Simulation summary

Formula  Method  Remark  Harmonic specific heat at 500 K [kJ/(kg K)]  Harmonic specific heat at 600 K [kJ/(kg K)]
In0.16As0.07Te0.22Se0.55 glass  r2SCAN+rVV10  a learned potential made the glass  0.259  0.260